DFT results

monoclinic Ag₂Cu₃CoSn₂ [Pm], at 6 GPa; r²SCAN; longest Ag bond length in the first coordination shell: 3.059 Å; volumetric strain: -4.472 %
orthorhombic Cu₂ZnSnS₂Se₂ [Fmm2]; optB86b-vdW (remark: doubtful: it includes the strain energy of another functional's geometry); E_form: -0.45 eV/atom
tetragonal Ir₂PtAl₃ [P4/mmm]; rev-vdW-DF2; bulk modulus B: 218 GPa
orthorhombic FePdNi₃ [Cmcm]; PET-OMat-S (machine-learned potential); bulk modulus B: 174 GPa
Ir2NiCu2Al5 [Cm], -1.5% biaxial strain in the (010) plane; r²SCAN; cell length a: 11.78 Å; cell parameter along the b axis: 4.174 Å; lattice parameter c: 6.776 Å; theoretical density: 8.408 g/cm^3; mean nearest-neighbour distance: 2.432 Å; shortest Cu nearest-neighbour distance: 2.433 Å
tetragonal Cu₅AgP [P4/mmm], +2.25% shear strain between [110] and [001]; r²SCAN; mean nearest-neighbour distance: 2.405 Å; shortest Cu nearest-neighbour distance: 2.315 Å; longest Cu bond length in the first coordination shell: 3.106 Å
monoclinic C₄Cl₆ [C2/m], at 3 GPa; HSE06+D3; longest Cl bond length in the first coordination shell: 1.757 Å; volumetric strain: -29.52 %
monoclinic LaInCuTeSe₂ [Pm]; PET-OMAD-S (machine-learned potential) (remark: without LO-TO splitting); highest optical phonon frequency at Γ: 189 1/cm
Ir2Pb [Pnma]; HSE; density of states N(E) averaged over approximately EF ± 0.4 eV: 0.374 states/eV per atom
tetragonal CrIr₂Zn [P4/mmm]; r²SCAN; bulk modulus B: 256 GPa
orthorhombic FeCo₂Rh [Pmm2]; r²SCAN (remark: not the ground state); density of states N(E) averaged over approximately EF ± 0.2 eV: 0.761 states/eV per atom; average vF: 3.550 10⁵ m/s; spin polarization near the Fermi level: -58.80 %; max. atomic spin moment ms: 3.129 Bohr magnetons
hexagonal Ti₄C₂AsSe [P-6m2]; r²SCAN; atomic volume: 13.4 Å³/atom
RbLi2CrO4 [I-42m], spins alternating (110) planes; r²SCAN; atomic volume: 13.2 Å³/atom
Mo5Re [C2/m]; GGA-PBEsol; density of states N(E) averaged over approximately EF ± 0.2 eV: 0.776 states/eV per atom
orthorhombic tritin tetranitride [Pnma]; HSEsol+SOC; calculated lowest direct bandgap: 1.679 eV [experimental value: Sn3N4 (γ, spinel, Fd-3m): band gap 1.55 eV]
cubic MnPtPdCu [F-43m]; AM05 (remark: not the ground state; doubtful: it includes the strain energy of another functional's geometry); E_form: -0.20 eV/atom
Zr2TiCo3Cu6 [Cmmm]; SevenNet-l3i5 (machine-learned potential); E_form: -0.15 eV/atom
rhombohedral magnesium carbodiimide [R-3m], -3% uniaxial strain along [0001], other dimensions held; TM; harmonic average of the effective mass of holes over crystal directions: 1.126 m₀; strain-induced change in total energy: 13.16 meV atom⁻¹; applied uniaxial stress (σ > 0 for tension): -12.86 GPa
Na2BrI [Imma]; HSE; theoretical density: 3.450 g/cm^3; mean nearest-neighbour distance: 3.082 Å; cell length a: 8.826 Å; cell parameter along the b axis: 12.49 Å; lattice parameter c: 8.828 Å
hexagonal BaRh₃Sn₂ [P6/mmm], -3% biaxial strain in the (11-20) plane; DFT-LDA (remark: doubtful); density of states N(E) averaged over approximately EF ± 0.2 eV: 0.323 states/eV per atom
rhombohedral Hf₃ZrO₈ [R-3m], at 10 GPa; GGA-PBEsol; CBM effective mass: 0.93 m₀
cubic Cr₂AgS₄ [Fd-3m], spins up-up-down-down; DFT-LDA; max. atomic spin moment ms: 2.271 Bohr magnetons; energy relative to the ferromagnetically initialized state: 95.23 meV per Cr atom
rhombohedral Al₅As₂Sb₃ [R3m]; r²SCAN+D3(BJ); harmonic average of the effective mass of holes over crystal directions: 0.234 m₀
monoclinic TaNb₃AsP₃ [Cm], at 5 GPa; optB88-vdW; density of states N(E) averaged over approximately EF ± 0.2 eV: 0.141 states/eV per atom